Simulation summary

[r²SCAN] GaAs [F-43m, #216], negative Frank partial dislocation, Burgers vector 1/3⟨111⟩, line along ⟨110⟩, fault plane (111), core structure: 5/7 ring, with every atom fourfold, dipole array with cores 17 Å apart (remark: not checked against measurements): minimum relative change in atomic Voronoi volume at the Ga core, relative to bulk = -8.8 %, maximum change in atomic Voronoi volume relative to bulk at the Ga core = 11.0 %
[r²SCAN] InP [F-43m, #216], Shockley partial of 30° character, Burgers vector 1/6⟨112⟩, line along ⟨110⟩, glide plane (111), core structure: glide set, unreconstructed, dipole array with cores 20 Å apart (remark: not checked against measurements): minimum relative change in atomic Voronoi volume at the P core, relative to bulk = -4.1 %, maximum change in atomic Voronoi volume relative to bulk at the P core = 3.5 %
[GGA-PBEsol] Cu [Fm-3m, #225], 1/2⟨110⟩ 60-degree dislocation, b ∥ ⟨110⟩ with b = 1/2⟨110⟩, ξ ∥ ⟨110⟩, (111) glide plane, periodic array of dipoles with cores spaced 22 Å (remark: not checked against measurements): minimum relative change in atomic Voronoi volume at the dislocation core, relative to bulk = -2.9 %, maximum change in atomic Voronoi volume relative to bulk at the dislocation core = 5.9 %, edge-component core width (25%–75% of the slip) = 10.4 Å
[GGA-PBEsol] Al [Fm-3m, #225], 90° Lomer dislocation, Burgers vector 1/2⟨110⟩, line along ⟨110⟩, glide plane (001), core structure: compact, dipole array with cores 42 Å apart (remark: not checked against measurements): minimum relative change in atomic Voronoi volume at the dislocation core, relative to bulk = -4.1 %, maximum change in atomic Voronoi volume relative to bulk at the dislocation core = 14.8 %
[r²SCAN] InN [P63mc, #186], c-type screw dislocation threading along [0001], b = [0001], u = [0001], lowest-energy core of those found, periodic array of dipoles, d_core–core = 20 Å (remark: not checked against measurements): minimum relative change in atomic Voronoi volume at the dislocation core, relative to bulk = -12.6 %, maximum change in atomic Voronoi volume relative to bulk at the dislocation core = 15.0 %
[r²SCAN] BP [F-43m, #216], interstitial-type Frank partial dislocation, partial with b = 1/3⟨111⟩ bounding a (111) stacking fault, ξ ∥ ⟨110⟩, lowest-energy core of those found, dipole supercell with cores 16 Å apart (remark: not checked against measurements): minimum relative change in atomic Voronoi volume at the B core, relative to bulk = -14.1 %, maximum change in atomic Voronoi volume relative to bulk at the B core = 15.9 %
[GGA-PBEsol] Au [Fm-3m, #225], 1/2⟨110⟩ dislocation of edge character, b ∥ ⟨110⟩ with b = 1/2⟨110⟩, ξ ∥ ⟨112⟩, (111) glide plane, periodic array of dipoles with cores spaced 26 Å (remark: not checked against measurements): minimum relative change in atomic Voronoi volume at the dislocation core, relative to bulk = -1.4 %, maximum change in atomic Voronoi volume relative to bulk at the dislocation core = 5.3 %, edge-component core width (25%–75% of the slip) = 11.9 Å